First-principles data

the gas-phase dissociative ionization e⁻ + GaH3(CO) → GaH2(CO) + H⁺ + 2 e⁻ by CCSD(T)//ωB97X-D3(BJ) (remark: not checked against measurements) → thermodynamic threshold (T = 0 K) 16.90 eV
a-In-Zn-O (cation ratio In:Zn = 1:2), Zn atom (bonded to 4 O; 3.43 Å from the defect) at interstitial H (charge -1; as H on metal; nearest metals Zn at 1.6 Å, Zn at 1.8 Å, Zn at 2.3 Å, Zn at 3.1 Å and In at 3.3 Å) by DFT (r2SCAN) (remark: such values missed their lab check; a learned potential made the glass; usually not the lowest form at this charge; includes a lasting rearrangement of the glass) → ⁶⁷Zn quadrupole coupling constant (C_Q) 12.1 MHz, asymmetry parameter η of the electric field gradient tensor 0.80
amorphous SiO2 surface with an OH density of 4.1 nm⁻², reaction [C7H17NO2Si]H* + MoO2Cl2 → [C7H17NO2Si]MoO2Cl* + HCl at a full inhibitor layer of (3-aminopropyl)triethoxysilane (bound by APTES + H* → SiC7H18NO2* + C2H6O; 1.4 per nm²), 1.45 nm² cell, gas at 10 Pa by transition-state theory on r2SCAN+rVV10 (remark: not checked against measurements; one patch of a glass that a learned potential made; the slab has a lower form; with estimated vibrations) → log10(net TOF / s⁻¹) at 250 °C, without competing reactions -3.0, log10(net TOF / s⁻¹) at 400 °C, without competing reactions -2.3, log10(net TOF / s⁻¹) at 550 °C, without competing reactions -1.9
the reaction AlF* → Al* + F* on Mo(321) by harmonic transition-state theory on r2SCAN+rVV10//rev-vdW-DF2 (remark: the same calculation in rev-vdW-DF2 missed its lab check on barriers) → log10(kf/s⁻¹) at 200 °C 7.9, log10(kf/s⁻¹) at 300 °C 8.6, log10(kf/s⁻¹) at 400 °C 9.1, base-10 logarithm of the per-site reverse rate constant in s⁻¹ at 300 °C and unit coverages 6.6, log10 of the reaction probability per incident gas molecule at 300 °C 0.0
Ru(C6H6)(chd) adsorbed on Ru(0001) precovered with 1.3 chd per nm², 1.59 nm² cell, chd: 1,3-cyclohexadiene by RPBE//rev-vdW-DF2 (remark: the same calculation in rev-vdW-DF2 missed its lab check on clean surfaces; the search may have missed a lower arrangement of the layer) → adsorption energy E_ads (negative = bound) 0.93 eV, change in adsorption energy relative to the clean surface (positive = weaker binding) 0.74 eV
sublimation Cd2(S2CNEt2)4(s) → Cd2(S2CNEt2)4(g), molecular crystal, space group P21/c, 2 formula units per primitive cell by r2SCAN+rVV10//rev-vdW-DF2 (remark: the same calculation in rev-vdW-DF2 missed its lab check on differences between like compounds) → static energy of sublimation ΔE_sub, phonons and molecular vibrations excluded 257.0 kJ mol⁻¹, heat of sublimation at 298 K 253.4 kJ mol⁻¹
gaseous BH(NEt2), name: (diethylamido)hydridoboron by r2SCAN-D4//ωB97X-D3(BJ) (remark: not checked against measurements) → vertical ionisation energy (VIE) 7.50 eV, adiabatic ionization potential 6.19 eV
the aqueous cleavage of the Si-O bond of Si(CH2Cl)(OH)2-OSiH3 (a cluster model of a low-k film or a silane's monolayer) by HF, 3 further explicit waters, etchant at 1 mol/L, associative path by LC-ωPBE-D3(BJ)/SMD//B3LYP-D4 (remark: this method missed its lab check) → Gibbs energy of activation at 25 °C taken as the largest increase from the reactants or any preceding minimum 56.3 kJ mol⁻¹, common logarithm of the transition-state theory (TST) rate per bond per second in 1 molar etchant at 25 °C 2.9